First-principles data

formula  space group  system  method  remark  result
Ta2Ru3Co3  P-4m2, #115  Nb_Ta center (next to 8 Co and 4 Ru), 1 in 8  r2SCAN  -  density of electronic states g(E) within roughly 0.4 eV on either side of the Fermi level 1.019 states/eV per atom
ZrPt5Sb  P4/mmm, #123  -  HSE06  -  density of electronic states g(E) within roughly 0.4 eV on either side of the Fermi level 0.354 states/eV per atom
α-diniobium carbide  Pnma, #62  Pb_Nb center (site 2 of 2), 1 in 16  HSE06  -  density of electronic states g(E) within roughly 0.4 eV on either side of the Fermi level 0.279 states/eV per atom
La2Zn4Al3Si  C222, #21  Mg_Zn center (site 2 of 3), 1 in 12  HSE06  -  density of electronic states g(E) within roughly 0.4 eV on either side of the Fermi level 0.239 states/eV per atom
1T-NbSe2  P-3m1  Ni substituting for Nb, 11.1% Ni  HISS  -  density of electronic states g(E) within roughly 0.4 eV on either side of the Fermi level 0.349 states/eV per atom
MgPt2Si2  C2/m, #12  V_Pt× center, 30-atom cell  HSE06  -  density of electronic states g(E) within roughly 0.4 eV on either side of the Fermi level 0.238 states/eV per atom
Mg14YSn  Amm2, #38  Ag_Mg center (site 4 of 7), 1 in 42  OFR2  -  density of electronic states g(E) within roughly 0.4 eV on either side of the Fermi level 0.460 states/eV per atom
Ti5Ge2Bi  Fmmm, #69  As_Ge center, 1 in 8  r2SCAN  -  density of electronic states g(E) within roughly 0.4 eV on either side of the Fermi level 0.923 states/eV per atom
CaMg2Pt  Pnma, #62  -  PBEsol  -  density of electronic states g(E) within roughly 0.4 eV on either side of the Fermi level 0.477 states/eV per atom
Pt4NiCu11  Fmmm, #69  Pt_Cu× center (site 5 of 5), 32-atom cell  PBEsol  -  density of electronic states g(E) within roughly 0.4 eV on either side of the Fermi level 0.722 states/eV per atom
PtTe  R-3m, #166  Zn_Pt center, 1 in 14  LDA  -  density of electronic states g(E) within roughly 0.4 eV on either side of the Fermi level 0.465 states/eV per atom
Sc6Ge2PS3  P-1  -  GAM  -  density of electronic states g(E) within roughly 0.4 eV on either side of the Fermi level 0.291 states/eV per atom
YZr11  P6/mmm, #191  V_Zr× center (next to 12 Zr), 36-atom cell  PBEsol  -  density of electronic states g(E) within roughly 0.4 eV on either side of the Fermi level 1.275 states/eV per atom
Sr2Cu2CoO2Se2  I4/mmm, #139  Mg_Cu center, 1 in 8  EV93  -  density of electronic states g(E) within roughly 0.4 eV on either side of the Fermi level 0.283 states/eV per atom; spin polarization near EF -79.64 %; net spin magnetization integrated over the cell 8.034 μB; largest on-site spin moment 2.007 μB
TaNb4Se2S2  C2/m, #12  Br_S center, 1 in 6  r2SCAN  -  density of electronic states g(E) within roughly 0.4 eV on either side of the Fermi level 0.505 states/eV per atom
TiV3C2P2  P3m1, #156  -  HSEsol  -  density of electronic states g(E) within roughly 0.4 eV on either side of the Fermi level 0.285 states/eV per atom
Ti2Si3  Fmmm, #69  V_Si× center (site 1 of 2), 30-atom cell  LDA  -  density of electronic states g(E) within roughly 0.4 eV on either side of the Fermi level 0.522 states/eV per atom
Zr5Te6  P-3m1, #164  Y_Zr center (site 1 of 4), 1 in 15  HSE06  -  density of electronic states g(E) within roughly 0.4 eV on either side of the Fermi level 0.462 states/eV per atom
TaMo4Se10  P1, #1  -  r2SCAN+D3(BJ)  -  density of electronic states g(E) within roughly 0.4 eV on either side of the Fermi level 0.355 states/eV per atom
RuCo3CuAl3  P4mm, #99  Ru_Al× center (next to 8 Al, 4 Co, 1 Cu and 1 Ru), 32-atom cell  r2SCAN  -  density of electronic states g(E) within roughly 0.4 eV on either side of the Fermi level 0.559 states/eV per atom; spin polarization near EF -44.43 %; net spin magnetization integrated over the cell 19.81 μB; largest on-site spin moment 1.978 μB
Cu2STe  I-42d, #122  V_S× center, 32-atom cell  PBEsol  -  density of electronic states g(E) within roughly 0.4 eV on either side of the Fermi level 0.617 states/eV per atom
Ba3Ta4O12  Im-3m, #229  Sb_Ta center, 1 in 8  r2SCAN  -  density of electronic states g(E) within roughly 0.4 eV on either side of the Fermi level 0.095 states/eV per atom
BaAu2AgGa  I-4m2, #119  V_Ga× center, 25-atom cell  MS0  -  density of electronic states g(E) within roughly 0.4 eV on either side of the Fermi level 0.413 states/eV per atom
A15 V3Pt  Pm-3n  Nb substituting for V, 1 in 24  r2SCAN  -  density of electronic states g(E) within roughly 0.4 eV on either side of the Fermi level 1.152 states/eV per atom
Sc8C3Se3O  R-3m  -  PBEsol  -  density of electronic states g(E) within roughly 0.4 eV on either side of the Fermi level 0.408 states/eV per atom
Ti2Sn  P63/mmc, #194  Pd_Sn center, 16.7% Pd  PBEsol  -  density of electronic states g(E) within roughly 0.4 eV on either side of the Fermi level 1.065 states/eV per atom
Sc2FePt  Fm-3m, #225  O_i× center, 32-atom cell  PBEsol  doubtful  density of electronic states g(E) within roughly 0.4 eV on either side of the Fermi level 0.553 states/eV per atom; spin polarization near EF 4.31 %; net spin magnetization integrated over the cell 0.290 μB; largest on-site spin moment 0.531 μB
Mg4Sc3Ag  P4/mmm, #123  -  AM05  -  density of electronic states g(E) within roughly 0.4 eV on either side of the Fermi level 0.871 states/eV per atom
NbWGeSi3  P4mm, #99  V_Ge× center, 24-atom cell  HSE06  -  density of electronic states g(E) within roughly 0.4 eV on either side of the Fermi level 0.344 states/eV per atom
Ti4CP2N  P-3m1, #164  -  HSE06  -  density of electronic states g(E) within roughly 0.4 eV on either side of the Fermi level 0.318 states/eV per atom
Au6CuInSn8  P-3m1, #164  -  BEEF-vdW  doubtful  density of electronic states g(E) within roughly 0.4 eV on either side of the Fermi level 0.399 states/eV per atom
Zr4GaSi  I422, #97  V_Zr× center, 24-atom cell  HSE06  -  density of electronic states g(E) within roughly 0.4 eV on either side of the Fermi level 0.680 states/eV per atom